CdSiPBi in I2_12_12_1, #24, +2.4% strain applied along the [010] axis; BEEF-vdW; volume: 28.1 Å^3/atom
Ni2PdS4 in Cmmm, #65, under 6 GPa; GGA-PBEsol; volume: 14.1 Å^3/atom
LiHg2TlSe3S in Cm, #8; r²SCAN; volume: 27.5 Å^3/atom
CdHg3SSe2Te in Cm, #8; GGA-PBEsol; volume: 29.1 Å^3/atom